Calculations on an O atom (bonded to 2 In and 2 Ga at 1.84 to 2.39 Å) in amorphous indium gallium zinc oxide with an atomic ratio of In:Ga:Zn = 3:2:1 (defect-free, quenched sample 5) with r2SCAN with semicore states (remark: such values missed their lab check; a learned potential made the glass) yield a ¹⁷O quadrupolar coupling constant C_Q of 3.57 MHz.
Calculations on an O atom (bonded to 2 In, 1 Ga and 1 Zn; to 2 In and 1 Ga without the defect; 2.43 Å from the defect) at an O vacancy with one H 2.9 Å away (charge -1; as H on metal; the missing O was bonded to 2 In, 1 Ga and 1 Zn; the metals nearest to the vacant site are In at 1.4 Å, Ga at 1.7 Å, In at 2.5 Å, Zn at 2.5 Å and In at 3.6 Å) in amorphous indium gallium zinc oxide with an atomic ratio of In:Ga:Zn = 3:1:1 with LAK on r2SCAN geometries (remark: such values missed their lab check; a learned potential made the glass; metals trap two of the electrons, and in HSE06 such forms are almost never as stable as charge +1; the sign means little, as η is near 1) yield a ¹⁷O quadrupolar coupling constant C_Q of 3.41 MHz.
Calculations on an O atom (bonded to 1 In, 1 Ga and 1 Zn; 3.58 Å from the defect) at interstitial H (charge -1; as a hydroxyl; nearest metals Zn at 2.3 Å, Ga at 2.6 Å, In at 2.7 Å, In at 2.7 Å and In at 2.8 Å) in amorphous In-Ga-Zn oxide (In:Ga:Zn = 1:2:1) with LAK on r2SCAN geometries (remark: such values missed their lab check; a learned potential made the glass; metals trap two of the electrons, and in HSE06 such forms are almost never as stable as charge +1; includes a lasting rearrangement of the glass) yield a ¹⁷O quadrupolar coupling constant C_Q of 2.49 MHz.
With LAK on r2SCAN geometries, we obtain for an O atom (bonded to 3 Ga at 1.83 to 1.98 Å) in amorphous Ga-Zn oxide (Ga:Zn = 5:1) (defect-free, quenched sample 8) (remark: such values missed their lab check; a learned potential made the glass) a ¹⁷O quadrupolar coupling constant C_Q of 5.68 MHz.
With LAK on r2SCAN geometries, we obtain for an O atom (bonded to 1 Ga and 3 Zn; 3.89 Å from the defect) at interstitial H (charge +1; as a hydroxyl; nearest metals Zn at 2.5 Å, Zn at 2.5 Å, Zn at 2.5 Å, Zn at 2.8 Å and Zn at 2.8 Å) in gallium zinc oxide (amorphous, 1 Ga per 2 Zn) (remark: such values missed their lab check; a learned potential made the glass) a ¹⁷O quadrupolar coupling constant C_Q of 2.88 MHz.
With LAK on r2SCAN geometries, we obtain for an O atom (bonded to 1 Ga and 3 Zn at 1.90 to 2.11 Å) in amorphous In-Ga-Zn oxide (In:Ga:Zn = 2:1:3) (defect-free, quenched sample 3) (remark: such values missed their lab check; a learned potential made the glass) a ¹⁷O quadrupolar coupling constant C_Q of -1.65 MHz.
With r2SCAN meta-GGA, we obtain for an O atom (bonded to 2 Ga and 1 Zn; 2.79 Å from the defect) at interstitial H (charge -1; as H on metal; nearest metals Ga at 1.7 Å, Ga at 1.8 Å, Zn at 2.7 Å, Zn at 3.0 Å and Ga at 3.1 Å) in amorphous Ga-Zn oxide (Ga:Zn = 2:1) (remark: such values missed their lab check; a learned potential made the glass; usually not the lowest form at this charge) a ¹⁷O quadrupolar coupling constant C_Q of 5.87 MHz and an electric-field-gradient (EFG) asymmetry η of 0.25.
Calculations on an O atom (bonded to 2 In and 2 Ga at 1.91 to 2.33 Å) in indium gallium oxide (amorphous, 1 In per 5 Ga) (defect-free, quenched sample 5) with r2SCAN with semicore states (remark: such values missed their lab check; a learned potential made the glass) yield a ¹⁷O quadrupolar coupling constant C_Q of 2.75 MHz.
Calculations on an O atom (bonded to 4 In; 2.91 Å from the defect) at an O vacancy with one H 2.6 Å away (charge -1; as H on metal; the missing O was bonded to 2 In and 1 Ga; the metals nearest to the vacant site are Ga at 1.6 Å, In at 1.9 Å, In at 2.0 Å, Ga at 3.6 Å and In at 3.7 Å) in amorphous In-Ga oxide (In:Ga = 1:1) with LAK on r2SCAN geometries (remark: such values missed their lab check; a learned potential made the glass; metals trap two of the electrons, and in HSE06 such forms are almost never as stable as charge +1) yield a ¹⁷O quadrupolar coupling constant C_Q of -3.48 MHz.
With HSE06 on r2SCAN geometries, we obtain for an O atom (bonded to 4 In; 2.89 Å from the defect) at an O vacancy (charge 0; the missing O was bonded to 2 In and 2 Zn; nearest metals Zn at 1.6 Å, Zn at 1.7 Å, In at 2.0 Å, In at 2.3 Å and Ga at 3.3 Å) in amorphous indium gallium zinc oxide with an atomic ratio of In:Ga:Zn = 5:1:3 (remark: such values missed their lab check; a learned potential made the glass; the structure isn't a minimum in HSE06) a ¹⁷O quadrupolar coupling constant C_Q of 3.17 MHz.
With LAK on r2SCAN geometries, we obtain for an O atom (bonded to 2 Ga and 1 Zn at 1.85 to 2.07 Å) in gallium zinc oxide (amorphous, 1 Ga per 1 Zn) (defect-free, quenched sample 3) (remark: such values missed their lab check; a learned potential made the glass) a ¹⁷O quadrupolar coupling constant C_Q of 4.40 MHz.
Calculations on an O atom (bonded to 3 Ga; 3.17 Å from the defect) at an O vacancy (charge +2; the missing O was bonded to 3 Ga; nearest metals Ga at 2.4 Å, Ga at 2.7 Å, Ga at 2.8 Å, Ga at 3.0 Å and Ga at 3.0 Å) in non-crystalline Ga2O3 with HSE06 on r2SCAN geometries (remark: such values missed their lab check; a learned potential made the glass) yield a ¹⁷O quadrupolar coupling constant C_Q of 5.75 MHz.
With LAK on r2SCAN geometries, we obtain for an O atom (bonded to 3 In and 1 Ga; 2.68 Å from the defect) at an O vacancy holding one H (charge -1; as H on metal; the missing O was bonded to 2 In and 1 Ga; nearest metals Ga at 1.6 Å, In at 1.9 Å, In at 2.4 Å, In at 3.1 Å and Ga at 3.1 Å) in indium gallium oxide (amorphous, 2 In per 1 Ga) (remark: such values missed their lab check; a learned potential made the glass; metals trap two of the electrons, and in HSE06 such forms are almost never as stable as charge +1) a ¹⁷O quadrupolar coupling constant C_Q of 1.83 MHz.
With HSE06 on r2SCAN geometries, we obtain for an O atom (bonded to 3 In and 1 Ga; 2.75 Å from the defect) at an O vacancy with one H 2.3 Å away (charge -1; as H on metal; the missing O was bonded to 2 In and 2 Zn; the metals nearest to the vacant site are Zn at 1.6 Å, In at 1.8 Å, Zn at 1.9 Å, In at 2.3 Å and Ga at 3.4 Å) in a-InGaZnO4 model prepared by cooling at 270 K/ps (remark: such values missed their lab check; a learned potential made the glass; it may ionize in a larger cell; metals trap two of the electrons, and in HSE06 such forms are almost never as stable as charge +1) a ¹⁷O quadrupolar coupling constant C_Q of 3.10 MHz.
Calculations on an O atom (bonded to 2 In and 2 Zn at 1.94 to 2.19 Å) in amorphous In-Zn oxide (In:Zn = 1:5) (defect-free, quenched sample 3) with LAK on r2SCAN geometries (remark: such values missed their lab check; a learned potential made the glass) yield a ¹⁷O quadrupolar coupling constant C_Q of 2.18 MHz.
Calculations on an O atom (bonded to 1 In and 2 Ga at 1.86 to 2.25 Å) in amorphous indium gallium zinc oxide with an atomic ratio of In:Ga:Zn = 2:3:1 (defect-free, quenched sample 7) with r2SCAN with semicore states (remark: such values missed their lab check; a learned potential made the glass; the sign means little, as η is near 1) yield a ¹⁷O quadrupolar coupling constant C_Q of 4.36 MHz.
With r2SCAN meta-GGA, we obtain for an O atom (bonded to 3 In; 2.92 Å from the defect) at an O vacancy (charge 0; the missing O was bonded to 4 In; nearest metals In at 1.7 Å, In at 2.0 Å, In at 2.3 Å, In at 2.7 Å and In at 3.4 Å) in non-crystalline In2O3 (remark: such values missed their lab check; a learned potential made the glass) a ¹⁷O quadrupolar coupling constant C_Q of 4.69 MHz and an electric-field-gradient (EFG) asymmetry η of 0.85.
Calculations on an O atom (bonded to 3 In and 1 Zn; 2.87 Å from the defect) at interstitial H (charge -1; as H on metal; nearest metals Zn at 1.7 Å, In at 2.1 Å, In at 2.2 Å, In at 3.0 Å and In at 3.0 Å) in indium zinc oxide (amorphous, 2 In per 1 Zn) with r2SCAN meta-GGA (remark: such values missed their lab check; a learned potential made the glass; usually not the lowest form at this charge) yield a ¹⁷O quadrupolar coupling constant C_Q of -1.82 MHz and an electric-field-gradient (EFG) asymmetry η of 0.66.
With r2SCAN meta-GGA, we obtain for an O atom (bonded to 2 In and 2 Zn; 2.97 Å from the defect) at interstitial H (charge -1; as a hydroxyl; nearest metals Ga at 2.4 Å, In at 2.4 Å, Ga at 2.5 Å, Zn at 2.6 Å and Ga at 2.7 Å) in amorphous indium gallium zinc oxide with an atomic ratio of In:Ga:Zn = 1:4:1 (remark: such values missed their lab check; a learned potential made the glass; metals trap two of the electrons, and in HSE06 such forms are almost never as stable as charge +1) a ¹⁷O quadrupolar coupling constant C_Q of 2.55 MHz and an electric-field-gradient (EFG) asymmetry η of 0.64.
Calculations on an O atom (bonded to 1 In and 2 Zn; 3.15 Å from the defect) at an O vacancy holding one H (charge -1; as H on metal; the missing O was bonded to 1 Ga and 2 Zn; nearest metals Zn at 1.6 Å, Ga at 1.6 Å, Zn at 2.6 Å, Zn at 2.7 Å and Zn at 3.4 Å) in amorphous indium gallium zinc oxide with an atomic ratio of In:Ga:Zn = 2:1:1 with r2SCAN meta-GGA (remark: such values missed their lab check; a learned potential made the glass; it may ionize in a larger cell; metals trap two of the electrons, and in HSE06 such forms are almost never as stable as charge +1) yield a ¹⁷O quadrupolar coupling constant C_Q of 3.93 MHz and an electric-field-gradient (EFG) asymmetry η of 0.46.
With LAK on r2SCAN geometries, we obtain for an O atom (bonded to 1 Ga and 3 Zn; 3.22 Å from the defect) at an O vacancy (charge +2; the missing O was bonded to 1 Ga and 3 Zn; nearest metals Zn at 1.7 Å, Ga at 2.3 Å, Ga at 2.6 Å, Zn at 2.8 Å and Zn at 2.8 Å) in amorphous indium gallium zinc oxide with an atomic ratio of In:Ga:Zn = 1:3:6 (remark: such values missed their lab check; a learned potential made the glass; includes a lasting rearrangement of the glass; the sign means little, as η is near 1) a ¹⁷O quadrupolar coupling constant C_Q of 3.49 MHz.
With LAK on r2SCAN geometries, we obtain for an O atom (bonded to 1 In and 3 Zn at 1.90 to 2.14 Å) in indium zinc oxide (amorphous, 1 In per 2 Zn) (defect-free, quenched sample 3) (remark: such values missed their lab check; a learned potential made the glass; the sign means little, as η is near 1) a ¹⁷O quadrupolar coupling constant C_Q of 1.34 MHz.
With r2SCAN meta-GGA, we obtain for an O atom (bonded to 1 In and 2 Ga; 2.34 Å from the defect) at an O vacancy holding one H (charge -1; as H on metal; the missing O was bonded to 2 In and 1 Ga; nearest metals In at 1.6 Å, Ga at 1.8 Å, In at 2.5 Å, Ga at 3.1 Å and Ga at 3.3 Å) in amorphous In-Ga oxide (In:Ga = 1:2) (remark: such values missed their lab check; a learned potential made the glass; metals trap two of the electrons, and in HSE06 such forms are almost never as stable as charge +1) a ¹⁷O quadrupolar coupling constant C_Q of 5.95 MHz and an electric-field-gradient (EFG) asymmetry η of 0.27.
With HSE06 on r2SCAN geometries, we obtain for an O atom (bonded to 3 In and 1 Zn; 2.79 Å from the defect) at an O vacancy holding two H (charge 0; as two H on metals; the missing O was bonded to 4 In; nearest metals In at 2.1 Å, In at 2.2 Å, In at 2.5 Å, In at 2.5 Å and Ga at 3.6 Å) in amorphous indium gallium zinc oxide with an atomic ratio of In:Ga:Zn = 3:1:2 (remark: such values missed their lab check; a learned potential made the glass) a ¹⁷O quadrupolar coupling constant C_Q of 3.70 MHz.